DFT results

crystal	symmetry	method	shear elastic modulus [GPa]	tensile modulus [GPa]
SmCu2In	#225	r2SCAN	39	103